Calculated properties

Compound, Space group, System, Theory, Median optical transition energy E_med [eV]
rhombohedral KNbO3, "R3m, rhombohedral", -, PBEsol, 5.375
monoclinic TiSnO4, "P2/c, monoclinic", 1 + 1 superlattice, HSE06, 8.468
orthorhombic ordered MgSn0.5Ge0.5O3, "Amm2, orthorhombic", 2 + 2 superlattice, GW (G0W0 from r²SCAN), 12.41
orthorhombic RbO, "Cmce, orthorhombic", -, HSE06, 12.39
CaIrO3-type MgGeO3, -, -, GW (G0W0 from r²SCAN), 13.60
tetragonal Ga2VPO8, "P-4, tetragonal", 1 + 1 superlattice, r2SCAN, 8.669
rutile TiO2, P42/mnm, -, HSE06+BSE, 5.510
orthorhombic TiGeO4, "Cmmm, orthorhombic", 1 + 1 superlattice, AM05, 6.191
BaMg2Sb2, I4/mmm, -, PBE0, 4.464
GeS2, P42/nmc, -, r2SCAN, 6.346
tetragonal Ga2Te3, "I4_1md, tetragonal", -, PBE0, 5.706
monoclinic ordered Sc0.25Ga0.25In0.25Al0.25N, "Pm, monoclinic", 1 + 1 superlattice, LAK, 6.969
tetragonal AgScS2, "I-42d, tetragonal", -, HSE06, 6.236
monoclinic MgCdC3, "P2/c, monoclinic", 2 + 2 superlattice, PBEsol, 3.421
orthorhombic YSeS, "Pmmn, orthorhombic", 2 + 2 superlattice, PBEsol, 4.552
tetragonal LiBSe2, "I-42d, tetragonal", -, PBEsol, 5.755
tetragonal ordered SrMg0.5Zn0.5PF, "P-4m2, tetragonal", 1 + 1 superlattice, HSE06, 5.516
α-PbO2-type SnO2, Pbcn, -, HSE06, 10.87
rhombohedral CdCN2, "R-3m, rhombohedral", -, HSE03, 8.212
SiGe, P21, 2 + 2 superlattice, HSE06, 3.377
tetragonal ordered Rb0.5K0.5CuC2, "P-4m2, tetragonal", 1 + 1 superlattice, MS-PBEl, 4.553
monoclinic Ba2CPNBr2, "Cm, monoclinic", -, GW (G0W0 from HSE06), 9.247
tetragonal InN, "P4_2/mnm, tetragonal", -, B1WC, 5.371
trigonal InAl2NP2, "P3m1, trigonal", -, HSE06, 5.768
Mg2C3, C2/m, -, PBEsol, 4.043
tetragonal ordered Sn0.5Ge0.5Se2, "I-4, tetragonal", 3 + 3 superlattice, HSE06, 5.566
hexagonal KScO2, "P6_3/mmc, hexagonal", -, mBJ, 8.857
tetragonal RbAuC2, "P4/mmm, tetragonal", -, PBEsol, 4.714
trigonal Cs3Rb3TeSe5, "P31m, trigonal", 2 + 2 superlattice, PBEsol, 5.462
orthorhombic PbSeS, "P2_12_12, orthorhombic", 2 + 2 superlattice, r2SCAN, 3.722
rhombohedral RbCN, "R3m, rhombohedral", -, DD-PBE0, 15.02
tetragonal Be8CoIrAl2, "P-4m2, tetragonal", 2 + 2 superlattice, PBEsol, 2.803